Simulation summary

Formula; Symmetry; System; Method; Extinction ratio of the wire-grid polarizer at 232 nm [dB]; Transmittance of the wire-grid polarizer at 232 nm [%]
Ni4MgO8; R-3m; gap: HSE06, wavelength: 232, period: 120, width: 36, height: 180; Meep, on r2SCAN+U with the gap of HSE06; 23.0; 29